{"compound": "SiOCN (amorphous, 11 at% H, model formula Si40O40N18C10H14)", "system": "reaction Si-N + HBr → Si-Br + H-N of one molecule with one Si-N bond, one site selected as typical, initial bond length 1.73 Å, attacked Si linked to 3 O and 1 N, leaving-group N to 3 Si at 115° and 122° to the bond being broken", "method": "r2SCAN on r2SCAN+rVV10 geometries", "remark": "not checked against measurements; the glass is a bond-switching model", "energy of the pre-reaction complex relative to the gas-phase molecule and the bare glass [eV]": -0.14}
{"compound": "WO3 (amorphous)", "system": "reaction W-O + HF → W-F + H-O of one molecule with one W-O bond, at one 1.71 Å bond picked for a low transition state, with the attacked W bonded to 5 O, and the leaving O to 1 W", "method": "rev-vdW-DF2 on r2SCAN+rVV10 geometries", "remark": "not checked against measurements; a learned potential made the glass; its cells are open ones, with large voids; the search is unsure in glasses with a metal", "energy of the pre-reaction complex relative to the gas-phase molecule and the bare glass [eV]": -0.41}
{"compound": "borophosphosilicate glass (Si28B6P4O75, B:P:Si = 3:2:14)", "system": "reaction B-O + HBr → B-Br + H-O of one molecule with one B-O bond, one typical site, d(B–O) = 1.38 Å, ∠B–O–P = 142°, attacked B coordination 3 O, leaving O coordination 1 B + 1 P", "method": "rev-vdW-DF2 on r2SCAN+rVV10 geometries", "remark": "not checked against measurements; the glass is a bond-switching model", "energy of the pre-reaction complex relative to the gas-phase molecule and the bare glass [eV]": 0.04}